BaSrF4 (P4/nmm), 2 + 2 superlattice by DFT-PBEsol => formation energy from the elements -3.93 eV atom⁻¹